Computed values

Crystal; Symmetry; System; Theory; Remark; Result; experiment
rhombohedral ordered Ge0.2Si0.8C; R3m; P = 10 GPa; DFT (LDA); -; calculated Eg 0.00 eV; -
AlB3N4; Pmm2; at 6 GPa; rev-vdW-DF2; -; electron effective mass 0.89 m₀; -
γ-InSe; R3m; -; r2SCAN+D3(BJ); doubtful: it includes the strain energy of another functional's geometry; E_form -0.67 eV/atom; formation enthalpy -118 kJ/mol (rhombohedral, 298 K)
orthorhombic ordered K0.5Rb1.5NiO2; Amm2; ε_biax = +2.4% in the (001) plane, all other strains zero; DFT-PBE; -; net spin moment 0.40 μ_B/atom; -